Computed values

We ran LAK on r2SCAN geometries on ZnO in the P63mc structure containing 5.9×10²⁰ manganese impurities per cubic centimeter on 1.39% of the zinc lattice positions (neutral dopants in a periodic supercell, undoped r2SCAN lattice parameters, without SOC) (remark: not checked against measurements) and found that its manganese character of the conduction band edge is 0.7 % and its conduction band edge spin splitting (minority minus majority) is 0.017 eV. When Ga-doped MgZnO2 (Pmc2₁), 6.25% Ga_Zn, 1.3×10²¹ cm⁻³ (non-SOC calculation, ordered alloy host at its undoped r2SCAN lattice constants, periodic neutral impurity array) is calculated with r2SCAN (remark: the same calculation in HSE06 missed its lab check), the calculated change in Eg with doping (host-like valence edge to host-like conduction edge) is -0.081 eV. When a free-standing (11-20) nanofilm (thickness 0.42 nm) of Al3Pd2 [P-3m1] (2-layer slab at 300 K, current in the [0001] direction) is calculated with r2SCAN (remark: not checked against measurements), the conductance per unit width in the ballistic limit is 5.41 G₀/nm, the G_ballistic/A is 0.993 ×10¹⁵ S/m², the specific ballistic conductance (G/A) divided by its bulk value is 2.29 and the relative conductivity σ/σ_bulk (constant-τ approximation, same τ for both) is 1.47. We ran r2SCAN+rVV10//rev-vdW-DF2 on Al(CH3)3* dissociation to Al(CH3)2* + CH3* on Ni-precovered NiAl(110) (Al/Ni termination, 22.4 Ni adatoms nm⁻²) (0.94 nm² of surface per periodic cell) (remark: the same calculation in rev-vdW-DF2 missed its lab check on clean surfaces' barriers; may include the slab's own magnetism; an adsorbed state may be short-lived; the surface itself rearranges; the program warned about an electronic state; the layer rearranges into a lower form than its reference) and found that its reverse Ea relative to isolated adsorbed products is 0.34 eV. When the reaction Ba(py)* + pyridine(g) → Ba(py)2* (py = pyridine) at a top Ba atom (originally bonded to 7 F) on (111) BaF2 (simulation cell with a 1.48 nm² cross-section parallel to the surface) is calculated with rev-vdW-DF2//r2SCAN+rVV10 (remark: not checked against measurements; a state may be metastable), the ligand-uptake reaction energy is -0.41 eV. When a Cr substitutional on Ga (Cr_Ga) in cubic gallium antimonide (total magnetic moment 3 μB for q = 0 and 4 μB for q = -1) is calculated with HSE06 (remark: may be a broken-symmetry spin state), the mass-weighted displacement ΔQ between charge states 0 and -1 is 3.58 amu^½ Å and the maximum displacement of any atom between the q = 0 and q = -1 geometries is 0.13 Å. When a defect pair of a Ti substitutional on Si and a P substitutional on Si (Ti_Si–P_Si) in beta-silicon nitride (charge-state-specific ground-state geometry) is calculated with HSE06 (remark: the supercell may bias an open shell's anisotropy; not checked against measurements), the dE_f/dε_∥ ((001) biaxial strain, tension positive, charge state -2, EF = E_VBM) is -343 meV/%, the rate of change of the formation energy with uniaxial-stress tensile strain along [100], q = -2, Fermi energy at the valence band edge, lowest value over orientations is -196 meV/% and the maximum strain derivative of the defect formation energy over orientations, uniaxial tension along [100], charge state -2, Fermi level at the VBM is -48 meV/%. When the 24 Zn atoms in amorphous multicomponent oxide with In, Ga and Zn cations in a mole ratio of 1:3:2 (quenched, defect-free, sample ID 6) is calculated with r2SCAN (remark: not checked against measurements; a learned potential made the glass), the average initial-state Zn 1s binding energy shift of the 15 atoms coordinated by 4 O, relative to the average over all Zn atoms is 0.01 eV and the average initial-state Zn 1s binding energy shift of the 9 atoms coordinated by 5 O, relative to the average over all Zn atoms is -0.02 eV. We ran BEEF-vdW on rev-vdW-DF2 geometries on an ordered monolayer of the alkyne C20H38 (R-C≡CH → RCC* + ½ H2, R = octadecyl) on bare Rh(111) substrate (4.02 molecules/nm², 1 per cell) (remark: this kind of calculation missed its lab check; such changes were mostly too negative) and found that its Φ_coated − Φ_uncoated is -1.33 eV. When the gas-phase formation of RhClF5 and SiCl3F from RhF6 and SiCl4 via ligand exchange is calculated with transition-state theory with Eckart tunneling on PBE0-D3(BJ)//ωB97X-D3(BJ) (remark: not checked against measurements; in ωB97M-V at 300 °C it's limited by collisions, so only an upper bound; overstated, as the saddle lies below the reactants; a second search found a slower path, over a saddle), the base-10 logarithm of the limiting high-pressure rate constant k∞ in cm³ molecule⁻¹ s⁻¹ at 100 °C is -11.2, the base-10 logarithm of the limiting high-pressure rate constant k∞ in cm³ molecule⁻¹ s⁻¹ at 200 °C is -11.8, the base-10 logarithm of the limiting high-pressure rate constant k∞ in cm³ molecule⁻¹ s⁻¹ at 300 °C is -12.1 and the base-10 logarithm of the limiting high-pressure rate constant k∞ in cm³ molecule⁻¹ s⁻¹ at 400 °C is -12.3. When the loss of one H atom from adsorbed CHCCHC to the Al/Ru-terminated RuAl(110) surface, leaving CCHCC* and H* is calculated with harmonic transition-state theory on RPBE//rev-vdW-DF2, the log10 of the rate constant of the forward reaction in s⁻¹ at 200 °C is 5.5, the log10 of the rate constant of the forward reaction in s⁻¹ at 300 °C is 6.8, the log10 of the rate constant of the forward reaction in s⁻¹ at 400 °C is 7.8 and the 300 °C reverse rate constant per site at unit coverages, log10(k/s⁻¹) is 6.2. When amorphous Ti35Al15N50 with one added Ge atom (optimized from starting points in the largest free-volume pockets, avg. over sites) is calculated with r2SCAN (remark: a learned potential made the glass), the QB(Ge) at the TS of the lowest-Ea hop is -0.62 e, the Bader atomic volume of Ge at the saddle point of the lowest-barrier jump is 21.6 Å^3, the Ge magmom at the transition state of the easiest hop is 0 Bohr magnetons and the Ge nearest-neighbor distance in the transition state of the easiest hop is 2.13 Å. We ran r2SCAN on an O atom (bonded to 2 In, 1 Ga and 1 Zn; 3.19 Å from the defect) at an O vacancy (charge 0; the missing O was bonded to 1 In, 2 Ga and 1 Zn; nearest metals Ga at 1.8 Å, In at 1.8 Å, Zn at 2.5 Å, Ga at 2.5 Å and Ga at 3.5 Å) in amorphous In-Ga-Zn oxide (In:Ga:Zn = 3:2:1) (remark: such values missed their lab check; a learned potential made the glass) and found that its ¹⁷O quadrupole coupling C_Q (eQV_zz/h) is 2.49 MHz and its asymmetry ηQ of the quadrupole coupling tensor is 0.65. When a defect pair of a Ta substitutional on Hf and a S substitutional on O (Ta_Hf–S_O) in monoclinic hafnia [P2_1/c] (+1 charge state, on the oxygen site with 3 hafnium neighbors between 2.04 and 2.14 Å) is calculated with r2SCAN, the net Bader charge of one oxygen atom located 2.2 Å from the center of the defect, for the lower-valued of 2 kinds of site there is -1.33 e, the q_Bader(O) at 2.2 Å from the defect centre (mean of 2 atoms, higher-valued of 2 distinct sets there) is -1.26 e, the Bader charge of one O atom 2.3 Å from the defect center is -1.32 e, the Bader charge of one O atom 2.9 Å from the defect center is -1.31 e, the net Bader charge of one hafnium atom located 3.0 Å from the center of the defect, for the lower-valued of 2 kinds of site there is 2.59 e and the q_Bader(Hf) for one atom 3.0 Å from the defect center (higher of 2 distinct values at this distance) is 2.65 e. We ran RPBE on rescaled r2SCAN geometries on AlOs [Pm-3m] (remark: not checked against measurements) and found that its bulk ballistic conductance per unit area along [011] at 300 K is 1.33 ×10¹⁵ S/m². When a Hf substitutional on Mg (Hf_Mg) in rocksalt magnesia (total magnetic moment 0 μB for q = +2 and 1 μB for q = +1) is calculated with HISS, the mass-weighted displacement ΔQ between charge states +2 and +1 is 1.13 amu^½ Å and the maximum displacement of any atom between the q = +2 and q = +1 geometries is 0.11 Å. We ran rev-vdW-DF2 on the band of the Hf-Cl stretch of Cl bonded to Hf (one mode per cell) at the reacting site after the step HfCl4 → HfCl3* + Cl* on adsorbate-free W(110) (cell covering 1.1 square nanometres) (remark: not checked against measurements; the product may have lower forms) and found that its infrared band strength per cell for out-of-plane polarisation is 18 km/mol. We ran r2SCAN on a substitutional Tc dopant (Tc_C) in cubic diamond (carbon) (total magnetic moment 2 μB for q = +1 and 1 μB for q = 0) and found that its mass-weighted displacement ΔQ between charge states +1 and 0 is 0.19 amu^½ Å and its maximum displacement of any atom between the q = +1 and q = 0 geometries is 0.01 Å. We ran HSE06 on extra N atom at an interstitial site near the SiO2/Si3N4 interface (3.1 Å into amorphous Si3N4 from interface 1, bonded to 1 N + 2 Si at charge +1 and to 3 Si at charge -3) (remark: one site in one model; the glass itself may hold the carrier; this method missed its lab check) and found that its charge transition level above the a-Si3N4 VBM for +1 → 0, at the fixed geometry of the initial charge state is 2.13 eV, its Franck-Condon relaxation energy in charge state 0 after the vertical transition from +1 is 1.26 eV, its charge transition level above the a-Si3N4 VBM for 0 → +1, at the fixed geometry of the initial charge state is -0.31 eV, its Franck-Condon relaxation energy in charge state +1 after the vertical transition from 0 is 1.18 eV and its mass-weighted displacement ΔQ between charge states +1 and 0 is 1.7 amu^½ Å. We ran transition-state theory on r2SCAN+rVV10 with RPBE's prefactor on a single Ni adatom on Fe(100) (remark: this method missed its lab check on barriers) and found that its adatom hop rate per path along the easy diffusion direction at 25 °C is 1.4e-05 s⁻¹, its adatom hop rate per path along the easy diffusion direction at 100 °C is 0.044 s⁻¹, its adatom hop rate per path along the easy diffusion direction at 250 °C is 410 s⁻¹ and its adatom hop rate per path along the easy diffusion direction at 400 °C is 64000 s⁻¹. We ran rev-vdW-DF2 on the surface step SiClN(C(CH3)(NCH(CH3)2))(CH(CH3)2)* → Cl* + SiN(C(CH3)(NCH(CH3)2))(CH(CH3)2)* on Ni/Si-terminated NiSi (010) (cell setting b < a < c) and found that its r(Si···Cl) of the scissile bond in the transition structure is 2.48 Å, its imaginary frequency of the transition state (magnitude, rigid slab) is 66 cm^-1, its net Bader charge of the adsorbate at the transition state is -1.31 e and its ΔZPE‡ (forward) is -0.05 eV. When the reaction HCHO* → HCO* + H* on Ru(0001) precovered with 1.9 (MeCp) per nm² (1.59 nm² cell) is calculated with harmonic transition-state theory on r2SCAN+rVV10//rev-vdW-DF2 (remark: the same calculation in rev-vdW-DF2 missed its lab check on clean surfaces' barriers; an adsorbed state may be short-lived), the 300 °C reverse rate constant per site at unit coverages, log10(k/s⁻¹) is 6.5. We ran G0W0@ωB97X-D3(BJ)//ωB97X-D3(BJ) on gaseous TeH(vinyl) (name: hydrido(vinyl)tellurium) and found that its EB of occupied level 1 (numbered from the HOMO, degenerate levels grouped) is 8.2 eV. We ran ωB97M-V/SMD//B3LYP-D4 with no outer waters on aqueous [GeCl2(H2O)] (trigonal pyramidal, singlet) and found that its Wiberg index for the germanium–chlorine bond is 0.83 and its Wiberg bond order between Ge and coordinated water is 0.38. When Li on Si's site in 3C-SiC [F-43m] (charge -1, 2 unpaired electrons, no free-carrier scattering, 1e20 defects/cm³) is calculated with PBEsol (partly with r2SCAN force constants) + T-matrix and Boltzmann transport (remark: the same calculation in r2SCAN missed its lab check on dopants that give free carriers; the defect's scattering is probably a little low; leaves out scattering by the defect's spin or reorientation; may not be converged in the phonon mesh; rough, as its electronic state depends on the k-points; sensitive to a small gap between the defect's levels), the lattice thermal conductivity at 300 K with a boundary scattering length of 20 nm is 28.5 W m-1 K-1, the lattice thermal conductivity at 300 K with a boundary scattering length of 100 nm is 60.9 W m-1 K-1 and the lattice thermal conductivity at 300 K with a boundary scattering length of 1000 nm is 108 W m-1 K-1. When Si on Ga's site next to interstitial N in wurtzite GaN [P63mc] (in its lowest form at each charge) is calculated with r2SCAN (remark: not checked against measurements), the Ω_rel at q = 0 is 6.9 Å^3, the slope of the defect formation energy versus biaxial strain in the (001) plane (tensile positive) for charge state 0 is -110 meV/%, the strain derivative of the defect formation energy for uniaxial stress along [100] (tensile strain positive), charge state 0, minimum over defect orientations is -69 meV/% and the strain sensitivity of the defect formation energy under [100] uniaxial tensile stress, signed maximum over orientations (q = 0) is 26 meV/%. We ran HISS on a Si dangling bond (backed by three C) with added O near the interface of nitrided SiO2 on the polar faces of 4H-SiC (0.7 Å into the 4H-SiC from interface 1, the Si face, (0001), of 4H-SiC against nitrided SiO2) (remark: one site in one model; the site was built around H, so may be tight; a lower structure may be missing; the passivant also bonds to other atoms; not checked against measurements) and found that its binding energy of O relative to a free O atom (positive if bound), charge state -1 before and after binding is 7.98 eV, its BE w.r.t. free O atom (positive = bound, midgap EF in 4H-SiC) is 6.50 eV and its BE w.r.t. free O atom (positive = bound, EF at 4H-SiC CB edge) is 7.98 eV. We ran r2SCAN on an O atom (bonded to 3 In and 1 Zn; 3.53 Å from the defect) at interstitial H (charge -1; as H on metal; nearest metals Zn at 1.6 Å, In at 2.2 Å, Zn at 2.4 Å, In at 3.1 Å and Zn at 3.1 Å) in a-InZnO (In:Zn = 1:2) (remark: such values missed their lab check; a learned potential made the glass; usually not the lowest form at this charge) and found that its ¹⁷O quadrupole coupling C_Q (eQV_zz/h) is -1.84 MHz and its asymmetry ηQ of the quadrupole coupling tensor is 0.77. We ran LAK on r2SCAN geometries on GaN (space group P63mc) doped with 1.2×10²¹ cm⁻³ Sn (2.78% of the N sublattice) (neutral dopants in a periodic supercell, undoped r2SCAN lattice parameters, without SOC) (remark: not checked against measurements) and found that its calculated mean energy of the third-lowest minority-spin impurity band in the gap (above the valence band edge) is 2.17 eV, its calculated bottom of the third-lowest minority-spin impurity band in the gap (above the valence band edge) is 2.04 eV, its calculated top of the third-lowest minority-spin impurity band in the gap (above the valence band edge) is 2.37 eV, its filling of the third-lowest minority-spin impurity band in the gap is 14 %, its share on Sn of the third-lowest minority-spin impurity band in the gap is 35 % and its share on Sn's neighbors of the third-lowest minority-spin impurity band in the gap is 24 %. When gaseous Ge(vinyl)3 (name: trivinylgermanium) is calculated with binary-encounter-Bethe (BEB) theory on G0W0 levels//ωB97X-D3(BJ) (remark: not checked against measurements), the total electron impact ionisation cross-section at 50 eV is 19.3 Å², the total electron impact ionisation cross-section at 70 eV is 19.9 Å², the total electron impact ionisation cross-section at 100 eV is 18.9 Å², the total electron impact ionisation cross-section at 200 eV is 14.5 Å², the total electron impact ionisation cross-section at 500 eV is 8.32 Å² and the total electron impact ionisation cross-section at 1000 eV is 4.99 Å². When the reaction Si-O + HBr → Si-Br + H-O of one molecule with one Si-O bond in glassy Hf2Si2O5N2 (search over bonds of this kind, lowest result) is calculated with r2SCAN on r2SCAN+rVV10 geometries (remark: barely checked against measurements; a learned potential made the glass; probably about 0.2 eV too low, to judge by coupled cluster on molecules; the search is unsure in glasses with a metal; the molecule may have easier ways to react; the attacked bond doesn't fully break), the transition-state energy relative to the gas-phase molecule and pristine glass is 1.26 eV. When the reaction O-H* + O-Nb(OEt)4* → (O)2Nb(OEt)3* + EtOH (later ligand exchange; following O-H* + Nb(OEt)5 → O-Nb(OEt)4* + EtOH; the grafted Nb is bonded to one O and one OH of the surface) on amorphous SiO2 with 4.1 OH per nm² (1.45 nm² cell) is calculated with HSE06-D3(BJ)//r2SCAN+rVV10 with a CCSD(T) cluster correction (remark: r2SCAN+rVV10 missed its lab check on barriers; one patch of a glass that a learned potential made), the energy barrier is 0.40 eV, the reverse barrier height measured from the adsorbed product state is 1.00 eV and the overall energy barrier including desorption (largest rise from any state to a subsequent one) is 1.45 eV.